Task: estimate the PBEsol result for In2Ga6As6BiP [Imm2].
Answer: mixing energy relative to InGa3As3Bi and InGa3As3P in the Amm2 structure 7.878 meV per atom